DFT results

PBEsol run on Hf2Sn2SeS7 [P1] (remark: doubtful: the gap is so narrow that the bands may be inverted) finished: reciprocal of the direction-averaged inverse hole effective mass = 0.455 m0
PBEsol run on K8SeO3 [Pm-3m] finished: reciprocal of the direction-averaged inverse hole effective mass = 4.314 m0
PBEsol run on PbAl2Te4 [I422] (remark: doubtful) finished: reciprocal of the direction-averaged inverse hole effective mass = 0.442 m0
WC run on ScCu3In2O6 [C2/m] (remark: doubtful) finished: reciprocal of the direction-averaged inverse hole effective mass = 2.997 m0
PBE run on grattarolaite (Fe3PO7) [R3m] (remark: not the ground state; doubtful) finished: reciprocal of the direction-averaged inverse hole effective mass = 2.122 m0
PBEsol run on InAl4N5 (indium aluminum nitride) [R-3m] (remark: doubtful) finished: reciprocal of the direction-averaged inverse hole effective mass = 0.644 m0
LDA run on GeSi2N4 [Pm], -3.6% biaxial strain in the (100) plane, other dimensions held (remark: doubtful) finished: reciprocal of the direction-averaged inverse hole effective mass = 3.972 m0, elastic strain energy = 51.54 meV atom⁻¹
LDA run on GeZr2TiO8 [Pmm2], on the lattice of HfZr2TiO8 (remark: doubtful) finished: reciprocal of the direction-averaged inverse hole effective mass = 1.592 m0
PBE run on InGaAl4N6 [P3m1] finished: reciprocal of the direction-averaged inverse hole effective mass = 0.770 m0
vdW-DF-C09 run on In3B4N7 [Cm], at 2 GPa finished: reciprocal of the direction-averaged inverse hole effective mass = 1.437 m0
LDA run on CdI2-type MgI2, +1.2% biaxial strain in the (0001) plane finished: reciprocal of the direction-averaged inverse hole effective mass = 0.574 m0
PBEsol run on InGaAl2O6 [R3], -1.2% uniaxial strain along [0001] (remark: doubtful) finished: reciprocal of the direction-averaged inverse hole effective mass = 1.633 m0